Calculated properties

CaCuScTe3 [Pnma]
functional: r²SCAN+rVV10
mean Bader charge (Ca): 1.48 e
mean Bader charge (Cu): 0.13 e
mean Bader charge (Sc): 1.69 e
mean Bader charge (Te): -1.10 e

rubidium potassium yttrium bromide Rb2KYBr6 [P21/c]
functional: r²SCAN+rVV10
mean Bader charge (Rb): 0.86 e
mean Bader charge (K): 0.84 e
mean Bader charge (Y): 2.10 e
mean Bader charge (Br): -0.78 e

La-Ir compound La5Ir3 [P4/ncc]
functional: DFT (r2SCAN)
mean Bader charge (La): 1.22 e
mean Bader charge (Ir): -2.04 e

La-Zn-In-Al compound La4Zn2InAl [R-3m]
functional: DFT (r2SCAN)
mean Bader charge (La): 1.15 e
mean Bader charge (Zn): -0.89 e
mean Bader charge (In): -1.41 e
mean Bader charge (Al): -1.40 e